Calculated properties

According to r2SCAN+rVV10, Na₃LiI₄ (Cmmm) has a first-neighbor distance r(Li–I) of 3.07 Å and a first-neighbor distance r(Na–I) of 3.15 Å.
At the r²SCAN level, KCuTiSe₂S (P2₁/m) shows a first-neighbor distance r(Cu–Se) of 2.38 Å, a first-neighbor distance r(Ti–S) of 2.49 Å and a first-neighbor distance r(K–S) of 3.17 Å.
At the r²SCAN level, Zr2RuPt5 (Pbam) shows a first-neighbor distance r(Zr–Ru) of 2.77 Å, a first-neighbor distance r(Zr–Pt) of 2.78 Å and a shortest Pt–Pt distance of 2.81 Å.
According to r2SCAN+rVV10, K2Ag2ZrSe4 (C222) has a first-neighbor distance r(Zr–Se) of 2.55 Å, a first-neighbor distance r(Ag–Se) of 2.66 Å and a first-neighbor distance r(K–Se) of 3.51 Å.